First-principles data

SrMo<sub>8</sub>O<sub>12</sub> (P4/mnc) by r2SCAN -> ΔH<sub>f</sub> -2.02 eV per atom
YBiIrO<sub>5</sub> (P-1) by HSE06+D3 -> mass per unit volume 9.33 g/cm³
Cr<sub>2</sub>HfGeSe<sub>6</sub> (Fdd2) by r2SCAN -> bulk modulus K 47 GPa
ReMnGe<sub>2</sub> (P2<sub>1</sub>) by r2SCAN -> highest magnetic moment on any atom 3.44 μ_B, energy gain of the FM state over the most stable alternative spin configuration -53 meV per magnetic atom
WO2 (P21/c) by r²SCAN+U -> mass per unit volume 9.97 g/cm³, E<sub>hull</sub> (compound itself excluded from the hull) 153 meV atom⁻¹ [observed: density = 10.8 g/cm³ (monoclinic, 298 K)]
ordered Ba<sub>0.5</sub>Sr<sub>0.5</sub>AgBi (Pnnm), (211) facet by r²SCAN+rVV10 -> WF 3.51 eV
Y2PtO5 (Pnma) by r2SCAN -> cell volume per atom 13.7 A^3/atom
Ga<sub>2</sub>MoO<sub>5</sub> (P-1) by r2SCAN -> cell volume per atom 11.3 A^3/atom